A surface Ru atom (bonded to 9 Ru, and to F of the adsorbate; 1.2 Å below the adsorbate-free surface's top heavy atom; one of 2 alike) beside intact adsorbed WF6 on O(2×2)/Ru(0001) surface with hcp-site O at 1/4 ML coverage (adsorption density 0.99 nm⁻²) was studied in PBEsol ΔSCF on r2SCAN+rVV10 geometries (remark: its lab check passed, but had no case like this; partly dissociated, with a bond stretched by over 18%; a bond of the surface opens), where its Ru 3d5/2 core-level binding energy relative to E_F (calibrated against one experimental peak) equals 279.92 eV and its ΔBE(Ru 3d5/2) vs. the substrate peak equals -0.07 eV.

Within PBEsol ΔSCF on r2SCAN+rVV10 geometries, a Ru atom (bonded to 4 O, and to 2 O of the surface) of intact adsorbed RuO4 on surface-hydroxylated m-ZrO₂(1̄11) (4.5 OH_br/nm²) (adsorption density 0.75 nm⁻²) (remark: its lab check passed, but had no case like this; its calibration, in a metal, may not carry over; a bond of the surface opens; less sure, as electrons probably drifted into a level that the hole pulls down; functionals disagree widely; less sure for a transition metal in a compound) is found to have a Ru 3d5/2 binding energy (referenced to the vacuum level of the adsorbate-free surface, calibrated to one measured line) of 291.18 eV.